Computed values

- H loss from adsorbed AlH(CH3)2 to give Al(CH3)2* and H* on the Al/Ni termination of NiAl(110) after preadsorption of 7.5 Cl atoms nm⁻², periodic surface cell of 0.94 square nanometres: optB88-vdW//rev-vdW-DF2 (remark: this method puts whole depositions too far uphill; the layer rearranges into a higher form than its reference, and a lower one may exist) reaction energy at infinite separation of the adsorbed species -0.21 eV
- silicon (100)-(2×1) with a single chlorine on each dimer atom, etch step F(g) → F (on its neighbour Si), with the surface's Si-Si (the named bond) parted (the first reaction of F• near the Si-Si dimer bond of (*Si)2(*SiCl)SiCl), in-plane supercell area: 1.18 nm2: rev-vdW-DF2//r2SCAN+rVV10 (remark: not checked against measurements) reaction energy from the separated reactants to the product -3.87 eV
- loss of one F atom from adsorbed BHF to the Ir(100) surface, leaving BH* and F*: r2SCAN+rVV10//rev-vdW-DF2 (remark: not checked against measurements) reaction energy at infinite separation of the adsorbed species -0.24 eV
- fluorinated monoclinic ZrO2(-111), with 18.0 F per nm², ligand transfer F* + SiHCl(CH3)2 → H* + SiFCl(CH3)2, which hands H to a top Zr atom (originally bonded to 5 F and 3 O), 1.33 nm² cell: HSE06-D3(BJ)//r2SCAN+rVV10 (remark: not checked against measurements; the product has a lower form; the starting site has a lower form; the surface is metastable, as it has a lower form) ΔE (separated reactants → separated products) 0.72 eV, desorption energy of the product molecule 0.72 eV
- CH3N(CH)CHCH* dissociation into CH3NCH* and C2H2* on the Co/Si-terminated CoSi2(110) surface: rev-vdW-DF2 (remark: not checked against measurements) reaction energy at infinite separation of the adsorbed species -0.35 eV
- H loss from SiH3CH3* to give SiH2CH3* and H* on the Si-terminated (10-11) facet of hexagonal-phase MoSi2: optB88-vdW//rev-vdW-DF2 (remark: not checked against measurements) reaction energy at infinite separation of the adsorbed species -0.87 eV
- surface reaction of adsorbed Al(CH3)3I with adsorbed Cu, giving adsorbed Al(CH3)2I and Cu(CH3), on the mixed Al/Cu-terminated (101) face of θ-CuAl2: optB88-vdW//rev-vdW-DF2 (remark: this method puts whole depositions too far uphill; an adsorbate has partly split) reaction energy at infinite separation of the adsorbed species -0.19 eV
- decomposition of adsorbed CC(O)O to adsorbed CO2 and adsorbed atomic carbon on the Pt(111) surface: rev-vdW-DF2 (remark: not checked against measurements) reaction energy at infinite separation of the adsorbed species -0.65 eV
- unpassivated Al(111) surface, reaction SiH2Cl* → SiH2* + Cl* (further dissociation; following SiH2Cl2 → SiH2Cl* + Cl*; the grafted Si is bonded to one Al of the surface), 1.10 nm² simulation cell: r2SCAN+rVV10 (remark: not checked against measurements) reaction energy ΔE 0.13 eV
- β-Si3N4(10-10) slab capped with 4.5 NH2/nm² and 4.5 NH/nm², etch step (*N)3Si(NH2) + HF(g) + H2O(g) → (*N)2SiF(NH2) + *NH + H2O(g) (HF breaking the Si-N back bond, with H2O as the proton's relay), lateral cell size: 1.32 nm²: r2SCAN+rVV10 (remark: not checked against measurements) ΔE_rxn with reactants and products at infinite separation -0.60 eV, E(separated products) − E(separated reactants) at the best site found -0.85 eV
- amorphous phase of La2O3, reaction La-O + NH3 → La-NH2 + H-O of one molecule with one La-O bond, mean of representative bonds, n = 3: r2SCAN+rVV10 (remark: this method missed its lab check on reaction energies; a learned potential made the glass; the search is unsure in glasses with a metal; at some sites the attacked bond doesn't fully break; at some sites it includes a lasting rearrangement of the glass) energy of reaction from the separated gas molecule and glass, negative when energetically favored 0.20 eV
- Si3H8* dissociation to SiH3SiH2SiH2* + H* over Si-precovered, Si-terminated tetragonal WSi2(112) (14.5 adatoms/nm²), periodic surface cell of 1.24 square nanometres: r2SCAN+rVV10//rev-vdW-DF2 (remark: not checked against measurements; the surface itself rearranges; the layer rearranges into a lower form than its reference; an adsorbed state may be short-lived; the search may have missed a lower arrangement of the layer) reaction energy at infinite separation of the adsorbed species -1.37 eV
- the reaction O2* → 2 O* on Si/Ti-terminated C54-TiSi2(131) (axes a < b < c): optB88-vdW//rev-vdW-DF2 (remark: not checked against measurements) reaction energy at infinite separation of the adsorbed species -5.53 eV
- reaction Si3H8* → SiH3SiH2* + SiH3* on Si-terminated TaSi2(10-12) precovered with 3.9 N(CH3)2 per nm², periodic surface cell of 1.53 square nanometres: rev-vdW-DF2 (remark: not checked against measurements; an adsorbed state may be short-lived; it may split as it lands; the surface itself rearranges; the layer rearranges into a higher form than its reference, and a lower one may exist) reaction energy at infinite separation of the adsorbed species -0.98 eV
- decomposition of adsorbed CHCH(CH)O to adsorbed CHCHO and adsorbed CH on the Rh(100) surface: RPBE//rev-vdW-DF2 (remark: not checked against measurements) reaction energy at infinite separation of the adsorbed species -1.53 eV
- hydroxylated α-Al2O3(0001) with 15.3 bridging OH per nm², reaction O-H* + O-Ta(OH)4* → (O)2Ta(OH)3* + H2O (condensation; following O-H* + TaCl5 → O-TaCl4* + HCl and then O-TaCl4* + H2O → O-TaCl3(OH)* + HCl and then O-TaCl3(OH)* + H2O → O-TaCl2(OH)2* + HCl and then O-TaCl2(OH)2* + H2O → O-TaCl(OH)3* + HCl and then O-TaCl(OH)3* + H2O → O-Ta(OH)4* + HCl; the grafted Ta is bonded to one O and two OH of the surface), computational cell spanning 1.37 nm^2: rev-vdW-DF2//r2SCAN+rVV10 (remark: not checked against measurements) E(separated products) − E(initial state) 0.69 eV, ΔE (reaction, separated products, best site found) 0.36 eV, reaction energy to the bound products, pre-desorption 0.40 eV, desorption energy of the gaseous byproduct 0.29 eV
- Al(C2H5)2Br* → Al(C2H5)Br* + C2H5* on D0₂₃ ZrAl3(110) (Al-terminated): r2SCAN+rVV10//rev-vdW-DF2 (remark: this method puts whole depositions too far uphill) reaction energy at infinite separation of the adsorbed species -0.02 eV
- CH3CCHCCH2* → CH3CCHCCH* + H* on the Sc/Si-terminated ScSi(010) surface (lattice constants c < a < b): rev-vdW-DF2 (remark: not checked against measurements) reaction energy at infinite separation of the adsorbed species 0.05 eV
- reaction Zr(CH3)2Cp2* + H* → Zr(CH3)Cp2* + CH4* on Si-terminated ZrSi2(021) (axes c < a < b): RPBE//rev-vdW-DF2 (remark: this method puts whole depositions too far uphill) reaction energy at infinite separation of the adsorbed species -0.18 eV
- amorphous phase of HfSiO4, reaction Si-O + NH3 → Si-NH2 + H-O of one molecule with one Si-O bond, for cleavage of one 1.59 Å bond chosen for its low final-state energy, with attack on Si bound to 4 O and the leaving O bridging 1 Si and 1 Hf at 103°: r2SCAN+rVV10 (remark: this method missed its lab check on reaction energies; a learned potential made the glass; other bonds change too; the search is unsure in glasses with a metal) energy of reaction from the separated gas molecule and glass, negative when energetically favored -0.66 eV
- CH2N(ads) → HCN(ads) + H(ads) on Al-terminated Ni2Al3(10-11): RPBE//rev-vdW-DF2 (remark: not checked against measurements) reaction energy at infinite separation of the adsorbed species 0.24 eV
- amorphous SiO2 with 4.1×10¹⁴ OH/cm², reaction O-H* + O-SiH2Me* → (O)2SiHMe* + H2 (later ligand exchange; following O-H* + SiH3Me → O-SiH2Me* + H2; the grafted Si is bonded to one O of the surface), 1.45 nm² simulation cell: RPBE//r2SCAN+rVV10 (remark: not checked against measurements; one patch of a glass that a learned potential made) ΔE to the non-interacting products (reaction energy) -0.66 eV, E_rxn, adsorbed final state, no desorption -0.63 eV, desorption energy E_des (gaseous product) -0.02 eV
- unpassivated Ta(110) surface, reaction WCl5 → WCl4* + Cl* (dissociative adsorption), 1.23 nm² simulation cell: r2SCAN+rVV10 (remark: not checked against measurements; other bonds change too) reaction energy relative to the separated reactants -9.87 eV
- bare wurtzite ZnO(10-10), reaction SiH2Cl2 → SiH2Cl* + Cl* (dissociative adsorption), 1.34 nm² cell: RPBE//r2SCAN+rVV10 (remark: not checked against measurements) reaction energy referenced to the separated reactants, for the most favorable site found -1.43 eV